Formula  Space group  Theory  Result
trigonal TiTaAlC  No. 164  r2SCAN  mean Bader basin volume (Ti) 10.0 Å³; mean Bader basin volume (Ta) 15.3 Å³; mean Bader basin volume (Al) 19.1 Å³; mean Bader basin volume (C) 11.9 Å³
cubic TiAgAuZn  No. 216  r2SCAN  states at Fermi level with spin-orbit coupling 0.48 per eV per atom
RbTlPbBr6  P312  r2SCAN+rVV10  calculated least direct gap 1.88 eV; calculated band gap with spin-orbit coupling 1.51 eV
rhombohedral Na₄HoSc₃Se₈  No. 166  r2SCAN shifted to the HSE06 gap  refractive index at 589 nm (across c) 2.76; refractive index at 589 nm (along c) 2.48
tetragonal Cr₂RhPt  No. 119  r2SCAN  states at the Fermi level 1.03 per eV per atom
V2W3Mo4  P-3m1  r2SCAN  states at Fermi level with spin-orbit coupling 0.47 per eV per atom
Ba2LaTaO6  P21/c  r2SCAN  electron density of states mass 1.5 m_e; effective density of conduction states at 300 K 4.5e+19 per cm³; distance to the next conduction band 0.00 eV; hole mass 3.2 m_e; hole density of states mass 8.7 m_e; effective density of valence states at 300 K 6.5e+20 per cm³
triclinic Yb₂CdO₂(SO₄)  No. 2  r2SCAN  resistivity times mean free path along worst axis 354 ×10⁻¹⁶ Ω m²; spin polarisation of current -100 %